First-principles data

[GGA-PBEsol] α-cristobalite SiO2(101) with 4.9 single silanols per nm², band of the antisymmetric Si-O stretch of O bonded to La and two Si (one mode per cell) at the reacting site after the step La-O-H* + Hf(NMe2)4 → La-O-Hf(NMe2)3* + HNMe2 (earlier: LaCp3 binds at O-H and loses Cp as CpH, then H2O replaces the grafted group's Cp with OH, releasing CpH (twice)), 1.6 nm² cell (remark: not checked against measurements; another conformer than in r2SCAN+rVV10; other bonds also changed, which the equation doesn't show; the product may have lower forms): IR intensity per cell with the field normal to the surface = 250 km/mol